First-principles data

r²SCAN+rVV10 gives a free-standing (111) slab of nonpolar orthorhombic (Pbcn) ZrO$_2$ with 3 cation layers (indexed on a 5.0 × 5.6 × 5.2 Å cell, bare) (remark: not checked against measurements; the Pbcn crystal isn't quite a minimum; it may have no barrier to the lower form; only metastable) an ECN of cation layer 1 from the higher-vacuum-level face of 4.8, an ECN of cation layer 2 from the higher-vacuum-level face of 5.7 and an ECN of cation layer 3 from the higher-vacuum-level face of 4.9.